We ran PBE on the point defect As_i× in In3PAs2 (space group I-4m2) ((001) biaxial strain ε = -1.5%, 30-atom cell, relative to the pure elements) (remark: doubtful: it includes the strain energy of another functional's geometry) and found that its E_f is 3.03 eV. When a neutral Si interstitial in hexagonal diamond Si (space group P63/mmc) (36-atom cell, from the pure elements) is calculated with GFN1-xTB (tight binding), the E_f is 2.76 eV. We ran PET-OMat-S (machine-learned potential) on the point defect V_C× in tin carbide (space group I-4m2) (biaxially strained by -1.5% in the (001) plane, supercell of 32 atoms, tin-rich) and found that its E_f is 1.75 eV. We ran PBEsol on a neutral Gd-on-Sc antisite in GdScFe4 (space group F-43m) (24-atom cell, from the pure elements) (remark: not the ground state) and found that its E_f is 0.75 eV. When the point defect V_Ti× in ZrTiS4 (space group P-3m1) (24-atom supercell, elemental reference states) is calculated with optB86b-vdW (remark: doubtful: it includes the strain energy of another functional's geometry), the E_f is 7.44 eV. We ran MACE-MPA-0 (machine-learned potential) on the point defect Al_i× in aluminum (space group Fm-3m) (36-atom supercell, elemental reference states) and found that its E_f is 2.43 eV. When a neutral As interstitial in zinc-blende InAs (space group F-43m) (32-atom cell, As-rich) is calculated with PET-OMat-S (machine-learned potential), the E_f is 2.31 eV. We ran BLYP on the point defect Sc_i× in lead scandium tantalate (space group Amm2) (30-atom supercell, elemental reference states) (remark: doubtful: it includes the strain energy of another functional's geometry) and found that its E_f is 1.38 eV.